| formula | system | theory | remark | abs(E_vac(top face) − E_vac(bottom face)) [eV] |
|---|---|---|---|---|
| slab model of the tetragonal HfO₂ (001) surface (P42/nmc, free-standing, 6 cation layers) | HF adsorbed on both surfaces at 1 per 25 Å² each, indexed to lattice parameters 3.6, 3.6 and 5.2 Å | PBEsol on r2SCAN+rVV10 geometries | not checked against measurements; the film left that phase as it relaxed, and what it became depends on the search; sensitive to the arrangement of H | 0.19 |
| free-standing (100) slab of monoclinic (P21/c) ZrO₂ with 6 cation layers | after adsorption of 3 H₂O per 28 Å² on each of the two surfaces | LDA on r2SCAN+rVV10 geometries | not checked against measurements; some molecules are loosely bound and turn easily; sensitive to the arrangement of H | 0.02 |
| free-standing Hf₀.₅Zr₀.₅O₂ slab (parent phase: polar orthorhombic Pca21, orientation: (110), cation layers: 8) | polar axis along c, alternating Hf and Zr planes, 1 HCl adsorbed per 37 Å² surface cell on each side | LDA on r2SCAN+rVV10 geometries | not checked against measurements; sensitive to the arrangement of H | 0.00 |